formula	case	theory	remark	result
gaseous GaMe2(SMe)	name: (methanethiolato)dimethylgallium	ωB97X-D3(BJ)	-	Hirshfeld charge on Ga 0.46 e; Hirshfeld charge on each CH3 ligand -0.14 e; Hirshfeld charge on the methanethiolato ligand -0.18 e
gaseous GaH(NH2)⁻	singlet, anion of: amidohydridogallium	ωB97X-D3(BJ)	-	Hirshfeld charge on Ga -0.34 e; Hirshfeld net atomic charge of the lone H substituent at the central Ga -0.28 e; q$_{Hirshfeld}$(NH2 ligand) -0.38 e
gaseous GaH2Ph⁺	doublet, cation of: dihydrido(phenyl)gallium	ωB97X-D3(BJ)	-	Hirshfeld charge on Ga 0.57 e; charge from Hirshfeld population analysis on each terminal H bound to the central Ga -0.08 e; Hirshfeld charge on the phenyl ligand 0.59 e; Hirshfeld spin population on the Ga atom 0.07; Hirshfeld spin population ρ$_{spin}$ of each single-atom H substituent on the central Ga 0.01; Hirshfeld spin population on the phenyl ligand 0.92
gaseous GaMe2(tBu)⁺	doublet, cation of: (tert-butyl)dimethylgallium	ωB97X-D3(BJ)	-	Hirshfeld charge on Ga 0.64 e; Hirshfeld charge on each CH3 ligand -0.02 e; net Hirshfeld charge on the tert-butyl fragment 0.40 e; Hirshfeld spin population on the Ga atom 0.15; Hirshfeld spin population per CH3 ligand 0.05; Hirshfeld spin population on the tert-butyl ligand 0.76
gaseous GaMe2(NH2)⁻	doublet, anion of: amidodimethylgallium	ωB97X-D3(BJ)	the ion is at best metastable	Hirshfeld charge on Ga 0.02 e; Hirshfeld charge on each CH3 ligand -0.34 e; q$_{Hirshfeld}$(NH2 ligand) -0.35 e; Hirshfeld spin population on the Ga atom 0.70; Hirshfeld spin population per CH3 ligand 0.1; Hirshfeld spin population of the amido group 0.09
gaseous Ga(EtCp)Me2⁻	doublet, anion of: (ethylcyclopentadienyl)dimethylgallium	ωB97X-D3(BJ)	-	Hirshfeld charge on Ga 0.17 e; Hirshfeld charge of the ethylcyclopentadienyl group -0.58 e; least positive Hirshfeld charge on one methyl ligand -0.31 e; most positive net charge on a single CH3 ligand from Hirshfeld population analysis -0.29 e; Hirshfeld spin population on the Ga atom 0.65; Hirshfeld spin population on the ethylcyclopentadienyl ligand 0.17
gaseous Ga(NCO)2⁺	singlet, cation of: bis(isocyanato)gallium	ωB97X-D3(BJ)	-	Hirshfeld charge on Ga 1.06 e; Hirshfeld charge on each isocyanato ligand -0.03 e
gaseous GaCl2(OiPr)⁻	doublet, anion of: dichloro(isopropoxo)gallium	ωB97X-D3(BJ)	-	Hirshfeld charge on Ga 0.20 e; Hirshfeld partial charge on each chlorine atom -0.39 e; net Hirshfeld charge on the OiPr ligand -0.44 e; Hirshfeld spin population on the Ga atom 0.72; Hirshfeld spin on each Cl 0.11; spin population on the O-i-Pr fragment from Hirshfeld analysis 0.08
gaseous GaMe(iPr)⁻	singlet, anion of: isopropyl(methyl)gallium	ωB97X-D3(BJ)	-	Hirshfeld charge on Ga -0.18 e; Hirshfeld charge on the CH₃ ligand -0.38 e; q$_{Hirshfeld}$(iPr) -0.44 e
gaseous GaMe2(NMe3)⁻	singlet, anion of: dimethyl(trimethylamine)gallium	ωB97X-D3(BJ)	-	Hirshfeld charge on Ga -0.21 e; Hirshfeld charge on each CH3 ligand -0.39 e; Hirshfeld charge on the trimethylamine ligand 0.00 e
gaseous GaH(OMe)2⁺	doublet, rearranged, cation of: hydridodimethoxogallium	ωB97X-D3(BJ)	-	Hirshfeld charge on Ga 0.79 e; Hirshfeld spin population on the Ga atom 0.03
gaseous GaH3(OMe2)⁻	doublet, in loosely held pieces, anion of: (dimethyl ether)trihydridogallium	ωB97X-D3(BJ)	the ion is at best metastable	Hirshfeld charge on Ga -0.27 e; Hirshfeld spin population on the Ga atom 0.82